Computed values

r2SCAN on r2SCAN+rVV10 geometries gives the B_Ga–Sc_Ga defect pair at the (10$\bar{1}$0) 180° domain wall in wurtzite GaN (IDB* zigzag wall, q = 0, defect sites (0.333, 0.667, 0) and (-0.333, 0.333, -0.5) in the paraelectric reference cell, 99 Å² of wall per defect, wall kept planar as it moves) (remark: not checked against measurements) a highest overall climb for the wall to pass the defect (easier direction) of 3.620 eV, a highest overall climb for the wall to pass the defect (harder direction) of 3.697 eV and a barrier for the same area of wall without the defect of 3.418 eV.

CCSD(T)//ωB97X-D3(BJ) predicts that gaseous MoO2Cl(OEt) (name: chloro(ethoxo)dioxomolybdenum) (remark: not checked against measurements; the ion is at best metastable) has an adiabatic ionization energy of 10.59 eV.

RPBE ΔSCF on r2SCAN+rVV10 geometries predicts that a Cl atom (in C2H6ClSi; bonded to Si, and to Ru of the surface) of reacted SiMe2Cl2 (split into C2H6ClSi (on Ru) and Cl (on Ru)) on Ru(0001) (clean surface) (coverage 0.99 × 10¹⁴ cm⁻²) (remark: not checked against measurements; other products may be lower) has a core-level Cl 2p3/2 binding-energy shift (relative to Cl bonded to Si in gaseous SiMe2Cl2, after adding the adsorbate-free surface's work function) of -1.90 eV.

rev-vdW-DF2 predicts that CH$_3$CH$_2$CH$_2$C* on the Si-terminated hexagonal MoSi$_2$(10$\bar{1}$1) surface (remark: this method missed its lab check) has a formation energy (against CH4(g) and H2(g)) of 2.72 eV.

harmonic transition-state theory on optB88-vdW//rev-vdW-DF2 gives CH$_3$CH(CH$_2$)CH$_3$ group transfer from adsorbed Al(CH$_3$CH(CH$_2$)CH$_3$)(CH$_3$) to the Al-terminated Al$_3$Ta(110) surface leaving adsorbed Al(CH$_3$) (remark: the same calculation in rev-vdW-DF2 missed its lab check on barriers; no saddle was found on the path) a log10 of the forward rate constant in s⁻¹ (200 °C) of 12.0, a log10 of the forward rate constant in s⁻¹ (300 °C) of 12.5, a log10 of the forward rate constant in s⁻¹ (400 °C) of 12.9 and a log10 of the backward rate constant in s⁻¹ (300 °C, per site at unit coverages) of 13.1.

DD-r2SCAN predicts that Rh on Si's site in β-Si3N4 (space group P63/m) (net spin 1 μB at charge 0 and 2 μB at charge -1) has a transition level above valence band (0/-1) of 2.50 eV and a transition level below conduction band (0/-1) of 4.45 eV.

r2SCAN+rVV10//rev-vdW-DF2 gives the dissociation of adsorbed CH$_3$Cl into adsorbed CH$_3$ and Cl on the Co/Si-terminated CoSi$_2$(110) surface (remark: not checked against measurements) a reaction energy (each species adsorbed separately) of -1.44 eV.

LDA on r2SCAN+rVV10 geometries predicts that a freestanding HfO$_2$ membrane with (001) faces and 6 cation layers, derived from the polar oIII polymorph (Pca2_1) (P ∥ c, 1×2 supercell of area 52 Å², 2 OH⁻/H⁺ adsorbate pairs on the +/− polar faces, 2 Sc on Hf sites plus 1 V_O, dopants in the first cation layer at the + face) (remark: not checked against measurements) has a solution energy (taking up bixbyite Sc2O3 and giving off monoclinic HfO2) of 0.094 eV per Sc.